DFT results

At the r2SCAN+rVV10 level, Ag₂ZnSiTe₄ [I4̄2m] (evaluated at temperature T = 300 K) shows a cubic forces at classical thermal displacements percent of harmonic of 22, a four phonon percent of heat carrying phonons scattering of 23 and a tunnelling percent of conductivity of 9.